K₂RhF₆, thin (10-10)-oriented layer, thickness ≈ 10 Å, Na substituted for the outermost K by r2SCAN => net magnetization 0.1 μB/atom
NiCuAl3 (P-3m1), Li substituting for Cu, 1 in 6 by r2SCAN => ΔE_sub 0.8 eV